First-principles data

cubic RuV2Ta(110) surface in F-43m, #216, 8.6 Å thick film / DFT-LDA / work function: 4.51 eV
orthorhombic Al10Cu2PtAg3 in Amm2, #38 / EAM (force field) / shear modulus (Hill average): 38.22 GPa / Young's modulus (Hill average): 102.4 GPa / highest zone-centre vibration of the computed cell: 310.1 cm⁻¹ / energy of mixing from Ag2CuAl5 and Pt2CuAl5 in the Cmmm structure: 33.61 meV/atom / Poisson's ratio (Hill average): 0.340 / longitudinal speed of sound in a polycrystal: 5.130 km/s
hexagonal Ir2Ru3 in P-6m2, #187 / AM05 / density of states within about 0.4 eV of the Fermi level: 0.902 states/eV per atom
monoclinic TiBaO3(001) surface in C2/c, #15, 5.9 Å thick film / HISS / electron affinity: 1.39 eV [observed: TiBaO3 (P4mm): electron affinity 3.82 eV]
monoclinic ScLuCF2 in C2/m, #12 / HSE06 hybrid DFT / mean distance from Sc to its 6 nearest neighbours: 2.263 Å / mean distance from Lu to its 6 nearest neighbours: 2.356 Å
vacancy-ordered double perovskite TiRb2Br6 / HSE06 hybrid DFT / computed band gap: 2.75 eV
orthorhombic Al2Ni2Ru3Ti3 in Amm2, #38 / r²SCAN+rVV10 / density of states within about 0.2 eV of the Fermi level: 0.583 states/eV per atom
triclinic Pt3NiPd8 in P1, #1 / r2SCAN meta-GGA / density of states within about 0.4 eV of the Fermi level: 1.284 states/eV per atom / spin polarisation near the Fermi level: -32.34 % / largest spin moment on one atom: 1.278 μB
hexagonal ZnV4GeC2 in P-6m2, #187, sulfur atom occupying a carbon lattice site (S_C), substitution level 1/8 / r2SCAN meta-GGA / substitution energy: 1.16 eV
L12 TaCo3 in Pm-3m, (311) surface, 5.4 Å film / r2SCAN meta-GGA / density of states within about 0.2 eV of the Fermi level: 0.857 states/eV per atom / spin polarisation near the Fermi level: -58.29 % / largest spin moment on one atom: 1.674 μB
In2Al5As7 in R3m, Pb substituting for In (site 1 of 2), 1 in 6 / r²SCAN+rVV10 (remark: doubtful) / net spin moment of the cell: 0.250 μB / largest spin moment on one atom: 0.043 μB
orthorhombic Sn2PbTe3(010) surface in Immm, #71, 15.9 Å thick film / HISS+SOC / computed band gap: 0.25 eV
Li2ZnGeS4 in Pc / DD-r²SCANH / computed widest gap near the Fermi level: 4.624 eV / computed gap between filled and empty levels: 4.624 eV [observed: band gap 3.49 eV (β, monoclinic)]
orthorhombic IrUSi in Pnma, #62, neutral helium interstitial defect (He_i), relative to the pure elements, supercell of 24 atoms / MACE-MPA-0 (machine-learned potential) / formation energy: 0.61 eV
tetragonal VHf6CN6 in I4/mmm, #139, fluorine atom occupying a nitrogen lattice site (F_N) (site 1 of 3), F doping level: 16.7% / r2SCAN meta-GGA / density of states within about 0.4 eV of the Fermi level: 0.335 states/eV per atom
BaAg2AlSe4 in I222 / HSE06 hybrid DFT / density of states within about 0.4 eV of the Fermi level: 0.261 states/eV per atom
hexagonal CdPdLa in P-62m, #189 / HSE06 hybrid DFT / density of states within about 0.2 eV of the Fermi level: 0.567 states/eV per atom
tetragonal Ga5FeRu4 in P4/mmm, #123 / GGA-PBEsol / density of states within about 0.2 eV of the Fermi level: 0.908 states/eV per atom / spin polarisation near the Fermi level: -17.31 % / shear modulus (Hill average): 93.78 GPa / Young's modulus (Hill average): 243.4 GPa / elastic constant C11: 274.9 GPa / elastic constant C12: 139.9 GPa
Si-III, substitutional molybdenum atom (MoSi), substitution level 1/64 / r2SCAN meta-GGA (remark: doubtful: the moment doesn't fit the electron count, so bands are partly filled on this k-mesh) / net spin moment of the cell: 1.887 μB / largest spin moment on one atom: 1.284 μB
tetragonal W8Ta in I4/mmm, #139 / r2SCAN meta-GGA / computed band gap: 0.00 eV
monoclinic Al3V5 in C2/m, #12, tungsten atom occupying a vanadium lattice site (W_V) (next to 4 Al and 8 V), substitution level 1/20 / HSE06 hybrid DFT / substitution energy: 0.45 eV
triclinic Zn2CuP2O8 in P-1, #2 / r²SCAN+D4 / largest spin moment on one atom: 0.703 μB
MnIrCl6 in C2, sheet, 2 layers / DFT-LDA / largest spin moment on one atom: 3.673 μB
monoclinic Sn2ZnSr(010) surface in P21/m, #11, 11.3 Å thick film / HSE06 hybrid DFT / density of states within about 0.2 eV of the Fermi level: 0.342 states/eV per atom